DFT results

Hf(NH3)F4* → HfF4* + NH3* on Hf/N-terminated HfN(100) was studied in rev-vdW-DF2, where its Hf-N distance in the transition state (breaking bond) equals 3.41 Å, its magnitude of the transition state's imaginary frequency (rigid slab) equals 134 cm-1, its net Bader charge on the adsorbate in the transition state equals -0.91 e and its zero-point correction to the forward barrier equals -0.05 eV.